We ran r²SCAN on La3Ta2N5S2 (I4/mmm) and found that its minimum Ta–N interatomic distance is 1.95 Å, its minimum La–N interatomic distance is 2.68 Å and its minimum Ta–S interatomic distance is 2.74 Å.
When Ta3SBr7 (Cm) is calculated with r²SCAN+rVV10, the minimum Ta–S interatomic distance is 2.39 Å and the minimum Ta–Br interatomic distance is 2.54 Å.
We ran r²SCAN+rVV10 on Ruddlesden-Popper Rb2CdCl4 and found that its minimum Cd–Cl interatomic distance is 2.59 Å and its minimum Rb–Cl interatomic distance is 3.21 Å.
When AgAlCr4Se8 (F-43m) is calculated with r²SCAN, the minimum Al–Se interatomic distance is 2.44 Å, the minimum Cr–Se interatomic distance is 2.48 Å and the minimum Ag–Se interatomic distance is 2.55 Å.
We ran r²SCAN on Ba3Y2O6 (I4/mmm) and found that its minimum Y–O interatomic distance is 2.12 Å and its minimum Ba–O interatomic distance is 2.52 Å.
When monoclinic Fe3Se4 is calculated with r²SCAN+rVV10, the minimum Fe–Se interatomic distance is 2.44 Å.
When CsCaPS4 (P21/m) is calculated with r²SCAN+rVV10, the minimum P–S interatomic distance is 2.04 Å, the minimum Ca–S interatomic distance is 2.82 Å and the minimum Cs–S interatomic distance is 3.44 Å.
When FeNbF6 (P-1) is calculated with r²SCAN+U, the minimum Nb–F interatomic distance is 1.97 Å and the minimum Fe–F interatomic distance is 2.00 Å.
We ran r²SCAN+rVV10 on HgSnAs2 (I-42d) and found that its minimum Sn–As interatomic distance is 2.62 Å and its minimum Hg–As interatomic distance is 2.64 Å.
When FeSn(BO3)2 (P-1) is calculated with r²SCAN+U, the minimum B–O interatomic distance is 1.38 Å, the minimum Sn–O interatomic distance is 2.06 Å and the minimum Fe–O interatomic distance is 2.14 Å.
We ran r²SCAN+rVV10 on U(BH4)4 (Cmcm) and found that its minimum B–H interatomic distance is 1.19 Å and its minimum U–H interatomic distance is 2.28 Å.
We ran r²SCAN+rVV10 on Cs2Ag2TiS4 (P42/mcm) and found that its minimum Ti–S interatomic distance is 2.29 Å, its minimum Ag–S interatomic distance is 2.55 Å and its minimum Cs–S interatomic distance is 3.57 Å.
We ran r²SCAN on La4Cu3MoO12 (P21/m) and found that its minimum Cu–O interatomic distance is 1.82 Å, its minimum Mo–O interatomic distance is 1.82 Å and its minimum La–O interatomic distance is 2.40 Å.
When Ca(N3)2 (Fddd) is calculated with r²SCAN, the smallest nitrogen–nitrogen separation d_min is 1.17 Å and the minimum Ca–N interatomic distance is 2.53 Å.
When NaLiB2N2H10 (P-1) is calculated with r²SCAN, the minimum N–H interatomic distance is 1.02 Å, the minimum B–H interatomic distance is 1.23 Å, the minimum Li–H interatomic distance is 2.05 Å and the minimum Na–H interatomic distance is 2.23 Å.
We ran r²SCAN on AgCuPtO4 (C2/m) and found that its minimum Cu–O interatomic distance is 1.89 Å, its minimum Pt–O interatomic distance is 2.02 Å and its minimum Ag–O interatomic distance is 2.20 Å.
We ran r²SCAN+rVV10 on BaHgSnS4 (Ama2) and found that its minimum Sn–S interatomic distance is 2.35 Å, its minimum Hg–S interatomic distance is 2.43 Å and its minimum Ba–S interatomic distance is 3.22 Å.
We ran r²SCAN on WC-type RuB and found that its minimum Ru–B interatomic distance is 2.18 Å.
When KFe3(SO4)2(OH)6 (R-3m) is calculated with r²SCAN+U, the minimum H–O interatomic distance is 0.97 Å, the minimum S–O interatomic distance is 1.47 Å, the minimum Fe–O interatomic distance is 1.99 Å and the minimum K–O interatomic distance is 2.83 Å.
When GdBi2O4Br (P4/mmm) is calculated with r²SCAN, the minimum Bi–O interatomic distance is 2.24 Å, the minimum Gd–O interatomic distance is 2.41 Å and the minimum Bi–Br interatomic distance is 3.49 Å.
When CdZnSe2 (R3m) is calculated with r²SCAN+rVV10, the minimum Zn–Se interatomic distance is 2.43 Å and the minimum Cd–Se interatomic distance is 2.60 Å.
We ran r²SCAN on Ba3GeO5 (P-43m) and found that its minimum Ge–O interatomic distance is 1.76 Å and its minimum Ba–O interatomic distance is 2.70 Å.
We ran r²SCAN on Y2P4O13 (C2221) and found that its minimum P–O interatomic distance is 1.49 Å and its minimum Y–O interatomic distance is 2.21 Å.
We ran r²SCAN on double perovskite Ca2GaTaO6 and found that its minimum Ga–O interatomic distance is 1.98 Å, its minimum Ta–O interatomic distance is 1.98 Å and its minimum Ca–O interatomic distance is 2.34 Å.
When Rb2Hg2PdBr8 (C2/m) is calculated with r²SCAN+rVV10, the minimum Pd–Br interatomic distance is 2.45 Å, the minimum Hg–Br interatomic distance is 2.48 Å and the minimum Rb–Br interatomic distance is 3.48 Å.
When AlCrO3 (R-3) is calculated with r²SCAN+U, the minimum Al–O interatomic distance is 1.85 Å and the minimum Cr–O interatomic distance is 1.98 Å.
We ran r²SCAN on ScZr3Sb2 (I4mm) and found that its minimum Sc–Sb interatomic distance is 2.93 Å, its smallest zirconium–zirconium separation d_min is 2.93 Å and its minimum Zr–Sb interatomic distance is 2.95 Å.
We ran r²SCAN on BiRhO3 (Pnma) and found that its minimum Rh–O interatomic distance is 2.05 Å and its minimum Bi–O interatomic distance is 2.22 Å.
When RbLiCl2 (Cmcm) is calculated with r²SCAN+rVV10, the minimum Li–Cl interatomic distance is 2.32 Å and the minimum Rb–Cl interatomic distance is 3.28 Å.
We ran r²SCAN+U on double perovskite CaFeTi2O6 and found that its minimum Ti–O interatomic distance is 1.94 Å, its minimum Fe–O interatomic distance is 2.05 Å and its minimum Ca–O interatomic distance is 2.33 Å.
We ran r²SCAN on Cd2OS (Cm) and found that its minimum Cd–O interatomic distance is 2.18 Å and its minimum Cd–S interatomic distance is 2.52 Å.
We ran r²SCAN+U on MgFeGaO4 (Imma) and found that its minimum Mg–O interatomic distance is 1.97 Å, its minimum Ga–O interatomic distance is 2.00 Å and its minimum Fe–O interatomic distance is 2.03 Å.